* TiN (100), bare, inhibitor layer of p-toluidine (bound by toluidine → C7H8N* + ½ H2), 0.6 molecules per nm² in a 1.78 nm² surface cell: r²SCAN+rVV10 work function (WF) 3.02 eV
* Ru(0001) with O adatoms occupying 25% of the hcp hollow sites in a (2×2) array, 1.76 nm² supercell: r²SCAN+rVV10 work function (WF) 5.29 eV